{"compound": "rutile TiO2/GeO2 (110) superlattice", "system": "1 and 1 cation planes in turn, stress-free, space group Pmmm", "method": "HSE06 on r2SCAN+rVV10 geometries", "remark": "not checked against measurements", "calculated band gap [eV]": 3.15}
{"compound": "cubic C", "space_group": "Fd-3m", "system": "Zr solute atom at an C lattice site, coherent TB on (111),, net charge 0 e", "method": "DFT (r2SCAN)", "remark": "not checked against measurements; a lower structure may be missing", "segregation energy (on the site nearest the fault plane, negative if bound) [eV]": -0.173, "segregation energy (on the lowest site near the fault, negative if bound) [eV]": -0.603, "change in the fault energy per 1% of sites (estimated for a dilute random solution) [mJ/m²]": 0.8}
{"compound": "amorphous gallium zinc oxide with an atomic Ga:Zn ratio of 5:1", "system": "O atom (bonded to 3 Ga at 1.87 to 1.96 Å), defect-free, melt-quenched sample 1", "method": "DFT (r2SCAN)", "remark": "such values missed their lab check; a learned potential made the glass", "quadrupole coupling C_Q of ¹⁷O [MHz]": 5.41, "field-gradient asymmetry η": 0.18}
{"compound": "tetragonal BaTiO3", "system": "Y at the Ti position (YTi), optimal growth conditions for doping, Y at -8.18 eV and Ti at -8.88 eV on a chemical-potential scale where the pure elements are 0", "method": "r2SCAN with HSE06 band edges", "remark": "the perfect host is probably unstable at 0 K; not checked against measurements", "formation energy with Fermi level at valence band top (charge -1) [eV]": 1.90, "formation energy with Fermi level in mid gap [eV]": 0.25}
{"compound": "the gas-phase dissociative electron attachment e⁻ + SiF2ClBr → SiF2Br⁻ + Cl", "method": "r2SCAN-D4//ωB97X-D3(BJ)", "remark": "not checked against measurements", "thermochemical threshold energy at 0 K [eV]": 2.22}
{"compound": "rutile TiO2", "system": "Fe at the Ti position (FeTi), charge +2, spin 2, about Cs symmetry, nucleus: O with 3 Ti at 1.91 to 2.01 Å, 4.09 Å from the atom with the most spin, mean of 2 alike", "method": "PBEsol on HSE06 geometries", "isotropic ¹⁷O hyperfine coupling a [MHz]": -0.66, "axial ¹⁷O hyperfine coupling b (A∥ = a + 2b) [MHz]": -1.21, "net spin on the atom (in its Voronoi cell) [electrons]": 0.029}
{"compound": "cubic CoAl", "space_group": "Pm-3m", "system": "F at a vacancy trap on the Co sublattice", "method": "RPBE on rescaled r2SCAN geometries", "remark": "not checked against measurements; run without spin, though r2SCAN would give the crystal moments", "log10 of the vacancies per host atom needed to trap half of the F (100 °C)": -35.7, "log10 of the vacancies per host atom needed to trap half of the F (400 °C)": -20.2, "log10 of the vacancies per host atom needed to trap half of the F (800 °C)": -13.1}
{"compound": "dissociative electron attachment to gas-phase VO2Cl yielding VOCl⁻ + O", "method": "ωB97M-V//ωB97X-D3(BJ)", "remark": "not checked against measurements; unsure, as CCSD(T) disagrees", "thermochemical threshold energy at 0 K [eV]": 3.24}
{"compound": "monoclinic ordered Ga0.125Al0.875N", "space_group": "Cm", "system": "O at an interstitial site (O_i), ordered alloy, elemental reference states for all atomic chemical potentials", "method": "r2SCAN with HSE06 band edges", "remark": "a lower state may be missing; not checked against measurements", "formation energy with Fermi level in mid gap [eV]": 1.32, "most stable charge with Fermi level in mid gap [e]": 0.00}
{"compound": "gaseous MoClI⁻", "system": "sextet, anion of: chloroiodomolybdenum", "method": "ωB97X-D3(BJ)", "Mo-Cl distance [Å]": 2.424, "Mo-I distance [Å]": 2.728, "Cl-Mo-I angle [degrees]": 180}
{"compound": "bare W(110) slab", "system": "reaction Ru(EtCp)2 → C14H17Ru* + H* (by C-H scission; Ru(EtCp)2 = bis(ethylcyclopentadienyl)ruthenium) at a full inhibitor layer of aniline (bound by aniline → C6H6N* + ½ H2; 2.0 per nm²), in-plane cell area 1.48 nm², pressure of the gas 10 Pa", "method": "transition-state theory on rev-vdW-DF2//r2SCAN+rVV10", "remark": "not checked against measurements; assumes that the H is carried off; with estimated vibrations", "log10 of the net rate per site in s⁻¹, ignoring competing reactions (150 °C)": 4.1, "log10 of the net rate per site in s⁻¹, ignoring competing reactions (250 °C)": 3.5, "log10 of the net rate per site in s⁻¹, ignoring competing reactions (350 °C)": 2.8}
{"compound": "GeH(SiH3)(OH)-H + H2O (aqueous Ge-H cleavage, SiGe cluster model)", "system": "+3 explicit H2O, pure H2O, direct, no adduct", "method": "ωB97M-V/C-PCM//B3LYP-D4", "remark": "this method missed its lab check", "Gibbs energy of the reactant complex relative to the separated reactants (25 °C) [kJ/mol]": 16.8, "Gibbs energy of the transition state relative to the separated reactants (Ge-O forms, Ge-H breaks and 3 H transfers, 25 °C) [kJ/mol]": 170.7, "Gibbs energy of the product complex relative to the separated reactants (25 °C) [kJ/mol]": -5.4}
{"compound": "Al0.67Sc0.33N (wurtzite), Gd content 12.5% of cation sites", "system": "stress-free, Al26Sc16Gd6N48 SQS supercell, one configuration, monodomain", "method": "DFT (LDA)", "remark": "not checked against measurements", "piezoelectric constant e33 [C/m²]": 2.94, "piezoelectric constant e31 [C/m²]": -0.83, "piezoelectric constant e15 [C/m²]": -0.28, "piezoelectric constant e31,f of a clamped film [C/m²]": -3.07}
{"compound": "rhombohedral Li5Sn2", "space_group": "R-3m", "system": "r2SCAN-relaxed structure", "method": "r2SCAN + Boltzmann transport with a constant mean free path", "remark": "not checked against measurements", "transverse orbital magnetoresistance Δρ/ρ (averaged over three axes, with field times mean free path at 100 T nm) [%]": 0.57, "transverse orbital magnetoresistance Δρ/ρ (averaged over three axes, with field times mean free path at 1000 T nm) [%]": 20, "longitudinal orbital magnetoresistance Δρ/ρ (averaged over three axes, with field times mean free path at 100 T nm) [%]": 0.34, "longitudinal orbital magnetoresistance Δρ/ρ (averaged over three axes, with field times mean free path at 1000 T nm) [%]": 15}
{"compound": "amorphous Si3N4 surface with 4.3 NH2 nm⁻² and 4.3 NH nm⁻²", "system": "MoO2Cl2 adsorbed on a full inhibitor layer of butanoic acid (bound by nPrCOOH + NH2* → C4H7O2* + NH3; 4.3 per nm²), less one molecule per cell,, simulation cell cross-section 1.16 nm²", "method": "rev-vdW-DF2//r2SCAN+rVV10", "remark": "not checked against measurements; one patch of a glass that a learned potential made; the slab has a lower form", "molecular adsorption energy (negative if bound) [eV]": -0.66}
{"compound": "molybdenum-doped SnO2 (space group P42/mnm) with 4.17% of the tin substituted (1.1×10²¹ dopant atoms/cm³)", "system": "neutral dopants in a periodic supercell, undoped r2SCAN lattice parameters, without SOC", "method": "TASK on r2SCAN geometries", "remark": "the same calculation in HSE06 missed its lab check; other states lie between the host-like edges", "calculated change in the band gap on doping (between the host-like band edges) [eV]": 0.140}
{"compound": "Mo(110) (clean surface)", "system": "C atom (in CH3; bonded to 3 H, and to 3 Mo of the surface; one of 3 alike) of the adsorbed product of the step AlMe* → Al* + Me* (earlier: AlMe3 monomer dissociates at its bond to Me, then the fragment gives Me to the face), adsorbate coverage of 0.89 per nm²", "method": "PBEsol ΔSCF on r2SCAN+rVV10 geometries", "remark": "not checked against measurements; the product may have lower forms", "core-level C 1s binding-energy shift (relative to C bonded to 3 H and Al in gaseous AlMe3, after adding the adsorbate-free surface's work function) [eV]": -0.45}
{"compound": "GaN (wurtzite), Sc content 33.3% of cation sites", "system": "(0001)-oriented film at +3% biaxial strain, single Ga32Sc16N48 special quasirandom structure", "method": "DFT (r2SCAN)", "remark": "not checked against measurements", "electromechanical coupling kt² [%]": 22.9}
{"compound": "InP", "space_group": "F-43m", "system": "shifted antiphase boundary on (110), after sliding sideways from the ideal structure", "method": "LDA on r2SCAN geometries", "remark": "not checked against measurements", "fault energy [mJ/m²]": 603}
{"compound": "unmodified ruthenium (0001)", "system": "ordered monolayer of the carboxylic acid C12H24O3 (R-COOH → RCOO* + ½ H2, R = 11-hydroxyundecyl), molecules packed at 5.29 per nm², 1 to a cell", "method": "optB88-vdW on rev-vdW-DF2 geometries", "remark": "not checked against measurements", "reaction energy per molecule (from the uncoated surface and the gas, negative if favourable) [eV]": -2.64}
{"compound": "anti-rutile Ti2N", "system": "r2SCAN-relaxed structure", "method": "hybrid DFT (HSE06)", "product ρλ of resistivity and mean free path (constant mean free path, along a) [×10⁻¹⁶ Ω m²]": 21.0, "product ρλ of resistivity and mean free path (constant mean free path, along c) [×10⁻¹⁶ Ω m²]": 7.29, "product ρλ of resistivity and mean free path (constant mean free path, from the conductivity's mean over directions) [×10⁻¹⁶ Ω m²]": 12.9}
{"compound": "amorphous InGaZnO4 of low density (5.24 g/cm³)", "system": "Zn atom (bonded to 4 O; 3.65 Å from the defect) at interstitial H (charge -1; as a hydroxyl; nearest metals Ga at 2.5 Å, In at 2.6 Å, Zn at 2.8 Å, In at 3.0 Å and In at 3.1 Å)", "method": "LAK on r2SCAN geometries", "remark": "such values missed their lab check; a learned potential made the glass; metals trap two of the electrons, and in HSE06 such forms are almost never as stable as charge +1", "quadrupole coupling C_Q of ⁶⁷Zn [MHz]": -18.0}
{"compound": "HfZrO4", "space_group": "Pc", "system": "Cu on Hf's site, net spin 3 μB at charge +2 and 4 μB at charge +1, in a metastable form at charge +1", "method": "DD-r2SCAN", "remark": "the same atoms are lower as another defect; one charge is never the lowest (negative U); such values missed their lab check", "vertical emission energy if radiative (electron capture at charge +2) [eV]": 3.94}
{"compound": "zinc-blende CdS", "space_group": "F-43m", "system": "Sn on S's site", "method": "DD-RSH-CAM", "distance from the Sn atom to its nearest neighbour, S (charge +4) [Å]": 2.57, "displacement of the Sn atom from the lattice site (charge +4) [Å]": 2.05, "distance from the Sn atom to its nearest neighbour, Cd (charge +1) [Å]": 2.93, "displacement of the Sn atom from the lattice site (charge +1) [Å]": 0.02, "distance from the Sn atom to its nearest neighbour, Cd (charge 0) [Å]": 2.72, "displacement of the Sn atom from the lattice site (charge 0) [Å]": 0.05}
{"compound": "Si–O bond cleavage by aqueous HF2⁻ at SiF2-O in the SiF2O(SiH2O)2 ring (a cluster model of strained SiO2)", "system": "3 additional explicit H₂O, etchant at 1 mol L⁻¹, alternative pathway (associative) rather than the lowest found", "method": "PBE0-D3(BJ)/SMD//B3LYP-D4", "remark": "this method missed its lab check", "Gibbs energy barrier at 25 °C (largest rise from the reactants or any minimum reached first) [kJ/mol]": 30.6}
{"compound": "gas-phase reaction Ti(NiPr2)(OMe)3 → TiH(OMe)3 + iPrN=CMe2", "method": "transition-state theory on r2SCAN-D4//PBE0-D3(BJ)", "remark": "not checked against measurements; the saddle lies below the separated products", "log10 of the high-pressure rate constant in s⁻¹ (200 °C)": -6.5, "log10 of the high-pressure rate constant in s⁻¹ (300 °C)": -3.1, "log10 of the high-pressure rate constant in s⁻¹ (400 °C)": -0.6}
{"compound": "In-Ga-Zn oxide (amorphous, 2:1:1 metal atomic ratio)", "system": "O atom (neighbours Ga at 1.88 Å (which has 5 O), In at 2.07 Å (6 O), In at 2.20 Å (6 O)), no defects, quench #1, broadening = 1 eV, energy calibrated to expt. ZnO peak", "method": "LAK with a full core hole on r2SCAN geometries", "remark": "such values missed their lab check; a learned potential made the glass", "onset of the O K-edge absorption (where the cross-section reaches 0.25 Mb) [eV]": 531.41, "centroid of the O K-edge absorption (over 528 to 548 eV) [eV]": 538.47, "peak energy of the O K-edge absorption (1st of 4 peaks) [eV]": 533.6, "peak energy of the O K-edge absorption (2nd of 4 peaks) [eV]": 536.1, "peak energy of the O K-edge absorption (3rd of 4 peaks) [eV]": 541.3, "peak energy of the O K-edge absorption (4th of 4 peaks) [eV]": 542.9}
{"compound": "a single Cu adatom at a B step (with a triangular microfacet), with Co in every second site of its edge, of Cu(111)", "method": "transition-state theory on RPBE with PBEsol's prefactor", "remark": "the same calculation in r2SCAN+rVV10 missed its lab check on barriers; the added element's arrangement is assumed; the prefactor is assumed, and may be tenfold off; only a scale, as the barrier is under 3 kT", "rate per path of descending the step by exchange (400 °C) [s⁻¹]": 1.7e+11}
{"compound": "a free-standing (110) film of 6 cation layers cut from tetragonal (P42/nmc) HfO2", "system": "indexed on a 3.6 × 3.6 × 5.2 Å cell, with 1 × (O added as a peroxide) on each face per 26 Å² cell", "method": "HSE06 on r2SCAN+rVV10 geometries", "remark": "not checked against measurements; it may have no barrier to the lower form; only metastable; the k-mesh can miss a band edge", "ionisation energy (mean of both faces) [eV]": 8.30, "electron affinity (mean of both faces) [eV]": 2.63, "calculated band gap (counting any surface states) [eV]": 5.67}
{"compound": "zinc-blende Si0.5Ge0.5", "system": "B–vacancy complex (BGe–VSi), an ordered alloy, charge 0, spin 1/2, about Cs symmetry, nucleus: Ge with 3 Si at 2.41 to 2.48 Å, 3.69 Å from the atom with the most spin, mean of 2 alike", "method": "r2SCAN on HSE06 geometries", "net spin on the atom (in its Voronoi cell) [electrons]": 0.045}
{"compound": "formation of atomic Cu and SiCl4 from CuCl and SiCl3 by gas-phase abstraction", "method": "ωB97X-D3(BJ)", "Si-Cl distance (new bond in the second product) [Å]": 2.02, "Si-Cl Mayer bond order (new bond in the second product)": 1.25, "Hirshfeld charge on the Si in the second product [e]": 0.34}
{"compound": "antipolar orthorhombic Pbca Hf0.5Zr0.5O2 with a gadolinium cation fraction of 6.25% and a compensating oxygen-vacancy concentration of 1.56% of O sites", "system": "unstressed, disorder represented by a single Hf15Zr15Gd2O63 quasirandom cell", "method": "DFT (r2SCAN)", "remark": "not checked against measurements", "shortest edge of the pseudocubic cell [Å]": 5.046, "middle edge of the pseudocubic cell [Å]": 5.112, "longest edge of the pseudocubic cell [Å]": 5.268}